Fr6H5Br (C2/m)
functional: r2SCAN+rVV10
hydrogen 1s occupation number per atom: 1.6
band center ε_1s − E_VBM of occupied H states: -0.49 eV
bromine 4p occupation number per atom: 5.8
band center ε_4p − E_VBM of occupied Br states: -2.56 eV

YAgOTe (#129)
functional: r²SCAN
density of states effective mass for electrons: 0.61 m₀
effective density of states for electrons at T = 300 K: 1.2e+19 cm⁻³
gap to the next-higher conduction band: 0.00 eV
hole effective mass m_h*: 0.50 m₀
m_h* (DOS): 2.8 m₀
N_v at 300 K: 1.2e+20 cm⁻³

Ca₃Pt₂As₃ (#63)
functional: r²SCAN
worst-axis ρ_0λ: 164 ×10⁻¹⁶ Ω m²

Sc₆IrSn₂ (#189)
functional: r²SCAN
unscreened Drude plasma frequency ħω_p: 2.40 eV
lowest unscreened intraband plasma energy over electric-field directions: 1.61 eV
ħω of the lowest plasmon: 14.05 eV
absorptance averaged over the solar spectrum in the opaque limit: 51 %
daylight transmission at 10 nm thickness: 35 %
bandwidth of hyperbolic dispersion: 0.00 eV

PdCu5Ga2 (Pbam)
functional: r²SCAN
plasma frequency ω_p: 6.59 eV
rms band velocity at the Fermi level: 8.07 ×10⁵ m/s
ρ·λ: 9.61 ×10⁻¹⁶ Ω m²
ħω_p,min: 6.32 eV
maximum plasma energy ħω_p: 6.76 eV
best-axis ρλ: 9.34 ×10⁻¹⁶ Ω m²

Ti₂Pt₂In (#127)
functional: r²SCAN
worst-axis ρ_0λ: 21.5 ×10⁻¹⁶ Ω m²

Ag₃Zn₄ (#176)
functional: r²SCAN
heat of formation: -0.03 eV/atom

La₃Cu₂Al₂ (#71)
functional: r²SCAN
bandwidth of hyperbolic dispersion: 0.00 eV
⟨ε_2^inter⟩ (800–2500 nm): 44